Simulation summary

Within LDA on r2SCAN+rVV10 geometries, a free-standing (001) film of 6 cation layers cut from monoclinic (P21/c) Hf0.5Zr0.5O2 (Hf and Zr in alternate planes, 2×1 cell, bare, doped with 1 Zn for Hf and 1 O vacancy per 53 Å² cell, dopants in the second cation layer at the face with the lower vacuum level before doping) (remark: the same calculation in r2SCAN+rVV10 missed its lab check) is found to have a Zn segregation energy relative to the central layer of the film, negative for favorable segregation of -0.710 eV per Zn.